Formula; Space group; Case; Functional; Remark; Result
HBr on the (0001) face of α-quartz SiO2 with 9.7 F per nm²; -; 0.70 intact molecules per nm²; r²SCAN+rVV10; -; "net Bader charge on the adsorbate 0.03 e; vacuum level shift on adsorption 0.02 eV"
anatase TiO2; I4_1/amd; Bi_{Ti}, total spin moment of 1 μB in the 0 charge state and 0 μB in the -1 charge state; HSE06; "one charge is never the lowest (negative U); the host also self-traps holes; such values missed their lab check"; emission width at 0 K (hole capture at charge -1) 0.54 eV
a single Os adatom on Rh(111); -; -; PBEsol; functionals disagree on its spin; "distance to the nearest Rh atom (at its lowest site) 2.32 Å; height above the clean surface's outermost atom (at its lowest site) 1.64 Å; Bader charge (at its lowest site) 0.10 e; magnitude of its Hirshfeld spin moment (at its lowest site) 0.25 μB; energy in the hcp hollow less that in the fcc hollow -0.142 eV"
aluminum nitride AlN; -; nearest-neighbor H_{i}–B_{Al} pair, charge 0, spin 1/2, about Cs symmetry, nucleus: B with 3 N at 1.60 Å and 2 Al at 2.45 to 2.46 Å, part of the defect and with the most spin; HSE06; this charge is never the stable one; "quadrupole coupling eQVzz/h of ¹¹B -0.27 MHz; field-gradient asymmetry η 0.27; net spin on the atom (in its Voronoi cell) 0.491 electrons; net s spin on the atom (in its PAW sphere) 0.035 electrons; net p spin on the atom (in its PAW sphere) 0.261 electrons"
Hf on Al's site near the interface of amorphous HfO2 on amorphous Al2O3; -; 1.1 Å into the amorphous Al2O3 from interface 1, at a site bonded to 5 O; r2SCAN; "one site in one model; not converged with the cell's size; the same calculation in HSE06 missed its lab check"; effective correlation energy U (charge 0) -0.59 eV
interstitial C near the interface of nitrided SiO2 on 4H-SiC(11-20); -; 0.9 Å into the amorphous SiO2 from interface 2, bonded to 1 N at charge +2, bonded to 1 H + 1 O + 2 Si at charge -2, Fermi level at the VBM of 4H-SiC, against graphite; HSE06; "one site in one model; the defect moves or rebonds away from this site; not checked against measurements"; formation energy (charge -1) 7.39 eV
rock salt Zn0.67Mg0.33O with Se on 8.33% of the anion sites; -; unstressed, disorder represented by a single Zn32Mg16O44Se4 quasirandom cell; r²SCAN+rVV10; -; "effective coordination number of Se 5.8; mean bond length of Se 2.454 Å"
otherwise H-covered diamond(110); -; "reaction C2H4(g) → C2H4* (addition to dangling bonds; one C atom bonds to each site) at two top atoms that face each other across a trough (bare C and bare C), 1.07 nm² cell"; r²SCAN+rVV10; -; "zero-point correction to the activation barrier (from the adsorbed state) 0.03 eV; zero-point correction to the transition-state energy (relative to the separated reactants) 0.04 eV; zero-point correction to the adsorption energy before reaction 0.00 eV; zero-point correction to the reaction energy (from the separated reactants to the product) 0.28 eV"
near-interface V_Si in a SiO2/Si0.75Ge0.25(110) stack (Si0.75Ge0.25 strained to Si); -; 8.7 Å into Si0.75Ge0.25 from interface no. 1, site having 3 Ge and 1 Si atoms as bonding partners; HSE06; "one site in one model; this method missed its lab check"; "transition level above valence band of Si0.75Ge0.25 (0/-1) 0.59 eV; transition level below conduction band of Si0.75Ge0.25 (0/-1) 0.30 eV; transition level above valence band of amorphous SiO2 (0/-1) 4.42 eV; transition level below conduction band of amorphous SiO2 (0/-1) 3.05 eV; transition level above valence band of Si0.75Ge0.25 (-1/-2) 0.87 eV; transition level below conduction band of Si0.75Ge0.25 (-1/-2) 0.03 eV"
gaseous CrO2(NMe2)2⁺; -; doublet, cation of: bis(dimethylamido)dioxochromium; ωB97X-D3(BJ); -; "Hirshfeld charge on the Cr atom 0.74 e; Hirshfeld charge on each O atom -0.28 e; Hirshfeld charge on each dimethylamido ligand 0.41 e; Hirshfeld spin population on the Cr atom -0.60; Hirshfeld spin population on each O atom 0.04; Hirshfeld spin population on each dimethylamido ligand 0.76"
gaseous WI3; -; name: tungsten triiodide; binary-encounter-Bethe (BEB) theory on G0W0 levels//ωB97X-D3(BJ); not checked against measurements; "total electron-impact ionization cross section at 50 eV 22.5 Å²; total electron-impact ionization cross section at 70 eV 22.1 Å²; total electron-impact ionization cross section at 100 eV 20.2 Å²; total electron-impact ionization cross section at 200 eV 14.7 Å²; total electron-impact ionization cross section at 500 eV 8.13 Å²; total electron-impact ionization cross section at 1000 eV 4.81 Å²"
amorphous indium-zinc oxide (2:1 In:Zn); -; "In atom (bonded to 6 O; 3.80 Å from the defect) at an O vacancy holding one H (charge -1; as H on metal; the missing O was bonded to 2 In and 1 Zn; nearest metals In at 1.4 Å, In at 2.0 Å, Zn at 3.1 Å, Zn at 3.2 Å and In at 3.7 Å)"; HSE06 on r²SCAN geometries; "such values missed their lab check, which had only other elements; a learned potential made the glass; metals trap two of the electrons, and in HSE06 such forms are almost never as stable as charge +1; includes a lasting rearrangement of the glass"; quadrupole coupling C_Q of ¹¹⁵In 222 MHz
Ru(0001) with one hcp-bound O atom per four top-layer Ru atoms (2×2 periodicity); -; "C atom (bonded to 3 H and N; C-N 1.47 Å; one of 3 alike) of intact adsorbed SiH2(NMe2)2, areal coverage of 0.99 per square nanometer"; r²SCAN ΔSCF on r²SCAN+rVV10 geometries; "not checked against measurements; at best metastable, as a reacted form is lower; a bond of the surface opens"; "core-level C 1s binding-energy shift (relative to C bonded to 3 H and N in gaseous SiH2(NMe2)2, after adding the adsorbate-free surface's work function) -1.29 eV; initial-state part of the C 1s shift (relative to C bonded to 3 H and N in gaseous SiH2(NMe2)2, after adding the adsorbate-free surface's work function) 0.91 eV; final-state (screening) part of the C 1s shift (relative to C bonded to 3 H and N in gaseous SiH2(NMe2)2, after adding the adsorbate-free surface's work function) -2.20 eV"
amorphous gallium-zinc oxide (1:1 Ga:Zn); -; "O atom (neighbours Ga at 1.91 Å (which has 4 O), Zn at 1.92 Å (4 O), Zn at 1.98 Å (4 O), Zn at 2.17 Å (4 O); 3.84 Å from the defect) at an O vacancy (charge 0; the missing O was bonded to 2 Ga and 1 Zn; nearest metals Ga at 1.5 Å, Ga at 1.7 Å, Ga at 3.5 Å, Ga at 3.6 Å and Zn at 3.6 Å)"; r2SCAN; "such values missed their lab check; a learned potential made the glass; includes a lasting rearrangement of the glass; the sign means little, as η is near 1"; "quadrupole coupling C_Q of ¹⁷O 2.43 MHz; field-gradient asymmetry η 0.99"
cubic Cu; Fm-3m; free-standing (110) nanofilm (thickness 1.14 nm), 9 layers of atoms, upper face decorated with ordered chlorine adatoms (5.5 nm⁻²), J ∥ [001], T = 300 K; RPBE on rescaled r²SCAN geometries; not checked against measurements; "ballistic conductance per width (Fermi level shifted by -0.2 eV) 10.2 G₀/nm; ballistic conductance per width (Fermi level shifted by -0.1 eV) 10.9 G₀/nm; ballistic conductance per width (Fermi level shifted by +0.1 eV) 11.0 G₀/nm; ballistic conductance per width (Fermi level shifted by +0.2 eV) 11.2 G₀/nm"
(110) face of tungsten, initially clean, with 14.2 F per nm² added; -; one impact of a neutral 15 eV Ar atom, incident along the normal, on a line that passes 1.68 Å from F 1.6 Å above the top and 1.37 Å from F 1.3 Å above the top, slab at 0 K; r²SCAN molecular dynamics; one trajectory, not a mean; "greatest depth of the Ar (below the host's highest atom, negative above it) -1.37 Å; closest approach of the projectile to any F atom 1.89 Å; closest approach of the projectile to any W atom 2.22 Å; greatest recoil energy of any of the slab's W atoms 1.39 eV; greatest recoil energy of any of the slab's F atoms 3.35 eV"